crystal & symmetry & method & largest site-resolved magnetic moment [μ_B] & magnetization [T] & E(lowest non-FM order) − E(FM) [meV per magnetic atom] \\
\hline
V2P4S13 & P-1 & r2SCAN+rVV10 & 1.71 & 0.00 & -1 \\